Computed values

crystal, symmetry, functional, result
AuInZrTe₃ (gold indium zirconium telluride), "P2₁/m, monoclinic", r2SCAN+rVV10, zz component of the Au electric-field-gradient tensor in its principal axis system 4.05 ×10²¹ V/m²; electric field gradient asymmetry η at the gold nucleus 0.42; magnitude of the Au quadrupole coupling constant 53.6 MHz; highest pure quadrupole resonance frequency of gold 27.6 MHz
NbIr, P21/m, r2SCAN meta-GGA, zz component of the Ir electric-field-gradient tensor in its principal axis system 7.70 ×10²¹ V/m²; electric field gradient asymmetry η at the iridium nucleus 0.89
intermetallic La₆ZnGa, "I4/mmm, tetragonal", r2SCAN meta-GGA, zz component of the Zn electric-field-gradient tensor in its principal axis system -2.64 ×10²¹ V/m²; electric field gradient asymmetry η at the zinc nucleus 0.00; magnitude of the Zn quadrupole coupling constant 7.79 MHz; highest pure quadrupole resonance frequency of zinc 2.34 MHz
SrZrPt, P4/nmm, r2SCAN meta-GGA, zz component of the Pt electric-field-gradient tensor in its principal axis system -17.3 ×10²¹ V/m²; electric field gradient asymmetry η at the platinum nucleus 0.00
CaCu3Ir4O12, Im-3, r2SCAN meta-GGA, zz component of the Ir electric-field-gradient tensor in its principal axis system 8.97 ×10²¹ V/m²
intermetallic PtBe₁₂, "I4/mmm, tetragonal", r2SCAN meta-GGA, zz component of the Pt electric-field-gradient tensor in its principal axis system 4.77 ×10²¹ V/m²; electric field gradient asymmetry η at the platinum nucleus 0.00
CrGeOS, "P1, triclinic", r2SCAN meta-GGA, zz component of the Cr electric-field-gradient tensor in its principal axis system -1.93 ×10²¹ V/m²; electric field gradient asymmetry η at the chromium nucleus 0.51; magnitude of the Cr quadrupole coupling constant 7.01 MHz; highest pure quadrupole resonance frequency of chromium 3.66 MHz; zz component of the Ge electric-field-gradient tensor in its principal axis system -16.2 ×10²¹ V/m²; electric field gradient asymmetry η at the germanium nucleus 0.58
intermetallic HfZrIr₄Zn₂, "P4/mmm, tetragonal", r2SCAN meta-GGA, zz component of the Ir electric-field-gradient tensor in its principal axis system 0.96 ×10²¹ V/m²; electric field gradient asymmetry η at the iridium nucleus 0.70; magnitude of the Ir quadrupole coupling constant 19.0 MHz; highest pure quadrupole resonance frequency of iridium 10.2 MHz
intermetallic BaAuInAl₂, "I4mm, tetragonal", r2SCAN meta-GGA, zz component of the Au electric-field-gradient tensor in its principal axis system 3.85 ×10²¹ V/m²; electric field gradient asymmetry η at the gold nucleus 0.00
YPtAu2, Cmcm, r2SCAN meta-GGA, zz component of the Pt electric-field-gradient tensor in its principal axis system 18.9 ×10²¹ V/m²; electric field gradient asymmetry η at the platinum nucleus 0.05; zz component of the Au electric-field-gradient tensor in its principal axis system -10.1 ×10²¹ V/m²; electric field gradient asymmetry η at the gold nucleus 0.69
intermetallic Ca₂RhIr₂, "Immm, orthorhombic", r2SCAN meta-GGA, zz component of the Ir electric-field-gradient tensor in its principal axis system -17.6 ×10²¹ V/m²; electric field gradient asymmetry η at the iridium nucleus 0.15; magnitude of the Ir quadrupole coupling constant 348 MHz; highest pure quadrupole resonance frequency of iridium 175 MHz
intermetallic Zr₃IrGa₃, "Cmcm, orthorhombic", r2SCAN meta-GGA, zz component of the Ir electric-field-gradient tensor in its principal axis system -12.0 ×10²¹ V/m²; electric field gradient asymmetry η at the iridium nucleus 0.36; magnitude of the Ir quadrupole coupling constant 237 MHz; highest pure quadrupole resonance frequency of iridium 121 MHz
HgIn₂ZrBr₆ (mercury indium zirconium bromide), "R3, rhombohedral", r2SCAN+rVV10, zz component of the Hg electric-field-gradient tensor in its principal axis system -4.03 ×10²¹ V/m²; electric field gradient asymmetry η at the mercury nucleus 0.00; magnitude of the Hg quadrupole coupling constant 37.7 MHz; highest pure quadrupole resonance frequency of mercury 18.9 MHz
intermetallic LaPtZn₂Ga, "Imm2, orthorhombic", r2SCAN meta-GGA, zz component of the Pt electric-field-gradient tensor in its principal axis system 7.94 ×10²¹ V/m²; electric field gradient asymmetry η at the platinum nucleus 0.67
intermetallic Sr₂AuAl₃, "Fmmm, orthorhombic", r2SCAN meta-GGA, zz component of the Au electric-field-gradient tensor in its principal axis system 46.0 ×10²¹ V/m²; electric field gradient asymmetry η at the gold nucleus 0.04; magnitude of the Au quadrupole coupling constant 608 MHz; highest pure quadrupole resonance frequency of gold 304 MHz
Y₃Mg₃IrCuAg, "P6̄, hexagonal", r2SCAN meta-GGA, zz component of the Ir electric-field-gradient tensor in its principal axis system 29.5 ×10²¹ V/m²; electric field gradient asymmetry η at the iridium nucleus 0.00; magnitude of the Ir quadrupole coupling constant 582 MHz; highest pure quadrupole resonance frequency of iridium 291 MHz
HgCrIO₆, "P312, trigonal", r2SCAN meta-GGA, zz component of the Hg electric-field-gradient tensor in its principal axis system -5.93 ×10²¹ V/m²; electric field gradient asymmetry η at the mercury nucleus 0.05; magnitude of the Hg quadrupole coupling constant 55.5 MHz; highest pure quadrupole resonance frequency of mercury 27.8 MHz
intermetallic La₄Pt₂Ag₅, "P2/m, monoclinic", r2SCAN meta-GGA, zz component of the Pt electric-field-gradient tensor in its principal axis system 29.3 ×10²¹ V/m²; electric field gradient asymmetry η at the platinum nucleus 0.70
La₄IrNSe₂, "P2/m, monoclinic", r2SCAN+rVV10, zz component of the Ir electric-field-gradient tensor in its principal axis system 40.0 ×10²¹ V/m²; electric field gradient asymmetry η at the iridium nucleus 0.26; magnitude of the Ir quadrupole coupling constant 790 MHz; highest pure quadrupole resonance frequency of iridium 400 MHz
intermetallic NiPtZn₂, "Pmmn, orthorhombic", r2SCAN meta-GGA, zz component of the Pt electric-field-gradient tensor in its principal axis system -6.64 ×10²¹ V/m²; electric field gradient asymmetry η at the platinum nucleus 0.22
CaPt₂Ge (calcium platinum germanide), "Cmcm, orthorhombic", r2SCAN meta-GGA, zz component of the Pt electric-field-gradient tensor in its principal axis system 14.9 ×10²¹ V/m²; electric field gradient asymmetry η at the platinum nucleus 0.90
intermetallic Sr₅Au₂Bi, "I4/mcm, tetragonal", r2SCAN meta-GGA, zz component of the Au electric-field-gradient tensor in its principal axis system -11.1 ×10²¹ V/m²; electric field gradient asymmetry η at the gold nucleus 0.19; magnitude of the Au quadrupole coupling constant 146 MHz; highest pure quadrupole resonance frequency of gold 73.6 MHz
AgBi₂IrO₈ (silver bismuth iridium oxide), "Cmmm, orthorhombic", r2SCAN meta-GGA, zz component of the Ag electric-field-gradient tensor in its principal axis system 7.20 ×10²¹ V/m²; electric field gradient asymmetry η at the bismuth nucleus 0.09
NiPdPtAu, P4mm, r2SCAN meta-GGA, zz component of the Pt electric-field-gradient tensor in its principal axis system 1.77 ×10²¹ V/m²; electric field gradient asymmetry η at the platinum nucleus 0.00; zz component of the Au electric-field-gradient tensor in its principal axis system 1.14 ×10²¹ V/m²; electric field gradient asymmetry η at the gold nucleus 0.00